Calculated properties

- BaZrO3 (P6_3/mmc): HSE06 lattice parameter a 5.999 Å, lattice parameter c 14.78 Å, calculated density 5.984 g cm⁻³, ⟨dNN⟩ 2.228 Å, mean nearest-neighbour (NN) distance of barium for a coordination number of 9 2.964 Å [experimental value: BaZrO3 (cubic perovskite, Pm-3m): density 6.24 g/cm³]
- RbNa2SbO4 (I-42m), +2% biaxial strain in the (001) plane: r2SCAN lattice parameter a 6.070 Å, lattice parameter c 7.501 Å, calculated density 3.812 g cm⁻³, ⟨dNN⟩ 2.140 Å, shortest Rb–X distance (X in the first shell) 2.933 Å, d_max from Rb to its first coordination shell 3.104 Å
- AgGaSeTe (Cc): HSE06 lattice parameter a 8.775 Å, lattice constant b 8.779 Å, lattice parameter c 7.173 Å, calculated density 5.714 g cm⁻³, ⟨dNN⟩ 2.545 Å, interaxial angle β in the conventional cell 126.1 degrees
- Na2PbGeSe4 (Cm): r2SCAN lattice parameter a 7.607 Å, lattice constant b 10.32 Å, lattice parameter c 6.266 Å, calculated density 5.213 g cm⁻³, ⟨dNN⟩ 2.594 Å, interaxial angle β in the conventional cell 123.8 degrees
- Ti5Si (R32): r2SCAN lattice parameter a 5.033 Å, lattice parameter c 13.27 Å, calculated density 4.578 g cm⁻³, ⟨dNN⟩ 2.729 Å
- PtTe5 (Cmmm): r²SCAN+rVV10 lattice parameter a 4.024 Å, lattice constant b 14.74 Å, lattice parameter c 6.020 Å, calculated density 7.749 g cm⁻³, ⟨dNN⟩ 2.845 Å, shortest Te–X distance (X in the first shell) 2.685 Å
- ordered Cd0.75Zn0.25S0.75Te0.25 (Pm), biaxially strained by +0.5% in the (010) plane: HSE06 lattice parameter a 6.879 Å, lattice constant b 4.203 Å, lattice parameter c 7.305 Å, calculated density 4.925 g cm⁻³, ⟨dNN⟩ 2.492 Å, shortest S–X distance (X in the first shell) 2.342 Å
- MgWS4 (P2/c): r2SCAN lattice parameter a 5.713 Å, lattice constant b 7.170 Å, lattice parameter c 6.009 Å, calculated density 4.538 g cm⁻³, ⟨dNN⟩ 2.324 Å, interaxial angle β in the conventional cell 90.73 degrees
- Na2LiInBr2Cl4 (P1), uniaxial [100] strain of +1.6%: r2SCAN lattice parameter a 6.821 Å, lattice constant b 6.734 Å, lattice parameter c 7.664 Å, calculated density 2.916 g cm⁻³, ⟨dNN⟩ 2.597 Å, shortest Br–X distance (X in the first shell) 2.634 Å
- Ba2CaMoO6 (C2/m): HSE06 lattice parameter a 10.24 Å, lattice constant b 5.909 Å, lattice parameter c 5.942 Å, calculated density 5.737 g cm⁻³, ⟨dNN⟩ 2.114 Å, interaxial angle β in the conventional cell 125.3 degrees
- MgCd2Zn4O7 (Cm), biaxially strained by -1% in the (001) plane: HSE06 lattice parameter a 10.23 Å, lattice constant b 3.056 Å, lattice parameter c 9.537 Å, calculated density 6.977 g cm⁻³, ⟨dNN⟩ 2.115 Å, shortest O–X distance (X in the first shell) 2.052 Å
- LiO (C2/m), uniaxial [010] strain of -2.4%: r2SCAN lattice parameter a 5.680 Å, lattice constant b 3.393 Å, lattice parameter c 3.877 Å, calculated density 2.203 g cm⁻³, ⟨dNN⟩ 1.721 Å, shortest O–X distance (X in the first shell) 1.514 Å [experimental value: unstrained LiO (P63/mmc): density 2.31 g/cm³]
- ordered Cs0.2Rb0.8I (Immm): HSE06 lattice parameter a 5.312 Å, lattice constant b 7.537 Å, lattice parameter c 26.61 Å, calculated density 3.459 g cm⁻³, ⟨dNN⟩ 3.725 Å, mean nearest-neighbour (NN) distance of iodine for a coordination number of 6 3.763 Å
- NaLiCdO2 (C2/m): HSE06 lattice parameter a 11.57 Å, lattice constant b 3.395 Å, lattice parameter c 6.705 Å, calculated density 4.441 g cm⁻³, ⟨dNN⟩ 2.055 Å, interaxial angle β in the conventional cell 98.25 degrees
- In4SiO8 (C2/m): r2SCAN (remark: doubtful: two programs disagree under PBEsol) lattice parameter a 13.22 Å
- scheelite-type CaMoO4 (I4_1/a): HSE06 lattice parameter a 5.240 Å, lattice parameter c 11.46 Å, calculated density 4.222 g cm⁻³, ⟨dNN⟩ 1.879 Å, shortest Mo–X distance (X in the first shell) 1.762 Å, d_max from Mo to its first coordination shell 1.762 Å [experimental value: a = 5.226, c = 11.43 Å (scheelite, 298 K, X-ray diffraction), density 4.34 g/cm³ (powellite, natural mineral, typical average)]